DFT results

rhombohedral CuAlSSe (R3m) by DFT (r2SCAN) (remark: doubtful) -> conduction-band effective mass 0.20 m_0
proustite Ag3AsS3, -3.6% (0001) biaxial strain by TPSS (remark: doubtful) -> conduction-band effective mass 0.40 m_0
monoclinic Hg2SO4 (P2/c), under biaxial strain of -3% in the (001) plane, other dimensions fixed by rev-vdW-DF2 -> conduction-band effective mass 0.38 m_0
monoclinic indium gallium nitride InGaN2 (Cm), -1% uniaxial deformation along [010] by GLLB-SC -> conduction-band effective mass 0.10 m_0
monoclinic gallium aluminum antimonide GaAlSb2 (Cm) by DFT (r2SCAN) -> conduction-band effective mass 0.10 m_0
rhombohedral cadmium zirconium oxide CdZrO3 (R3c) by DFT-PBE -> conduction-band effective mass 0.42 m_0
orthorhombic niobium nitride Nb3N5 (Cmcm), +1.2% uniaxial deformation along [100] by DFT-PBE -> conduction-band effective mass 0.39 m_0
orthorhombic potassium scandium hafnium oxide KScHf2O6 (Amm2) by DFT-PBE (remark: doubtful) -> conduction-band effective mass 2.30 m_0